First-principles data

crystal & symmetry & case & theory & remark & result \\
\hline
Be & No. 194 & under biaxial strain of -0.8% in the (0001) plane & PBEsol & - & mean density of states in a window of roughly ±0.2 eV centred on E_F 0.056 states/eV per atom; E_strain 1.180 meV per atom; average in-plane stress (tensile positive) -2.951 GPa \\
Zn2Mg3O5 & No. 12 & under uniaxial strain of +1.5% in the [001] direction & PBEsol & - & electron effective mass m* 0.28 m₀ \\
hexagonal ErSi2 & - & under uniaxial strain of +2% in the [0001] direction & MACE-MPA-0 (machine-learned potential) & - & volume per atom 19.0 Å³ per atom \\
In6P3As2Sb & No. 115 & pressurized to 8 GPa & HSE06 & - & calculated band gap 1.20 eV \\
Cd2SbI & R-3m & - & PBE & - & volume per atom 31.0 Å³ per atom \\
GeSiO4 & No. 216 & - & HSE06@PBE & - & calculated minimum direct band gap 6.004 eV \\
V2TiWSe8 & No. 12 & - & PBE & - & ΔH_f -0.58 eV atom⁻¹ \\
YAlPAs & R3m & - & PET-OMAD-S (machine-learned potential) & - & min. optical phonon freq. at Γ (imag. as negative) 46.29 1/cm \\
ilmenite-type SnMnO3 & - & - & r²SCAN & - & highest spin moment of any atom 4.530 μB \\
purple plague (Al2Au) & Fm-3m & - & PET-OMAD-S (machine-learned potential) & without LO-TO splitting & highest optical phonon frequency at Γ 260 1/cm \\
PtPdSe2 & No. 164 & - & WC & - & mean density of states in a window of roughly ±0.2 eV centred on E_F 0.508 states/eV per atom; mean magnitude of the group velocity on the Fermi surface 4.735 10⁵ m/s \\
NbHfAl4C5 & No. 160 & in the Al4HfZrC5 lattice & PBE & - & mean density of states in a window of roughly ±0.4 eV centred on E_F 0.204 states/eV per atom \\
Ag2AuNbO4 & P-6m2 & - & MACE-MPA-0 (machine-learned potential) & - & volume per atom 14.8 Å³ per atom \\
Ti2WZrC4 & No. 166 & under biaxial strain of +1.5% in the (0001) plane & PBEsol & - & mean density of states in a window of roughly ±0.2 eV centred on E_F 0.305 states/eV per atom; E_strain 8.223 meV per atom; average in-plane stress (tensile positive) 8.180 GPa \\
CoPdTe4 & P2/m & -0.8% biaxial strain in the (001) plane & LDA & - & calculated band gap 0.00 eV \\
Al5CuNi2Ru2 & No. 10 & under uniaxial strain of +1.2% in the [001] direction & PET-OMat-S (machine-learned potential) & - & E_strain 1.000 meV per atom; σ (uniaxial, tension positive) 2.054 GPa \\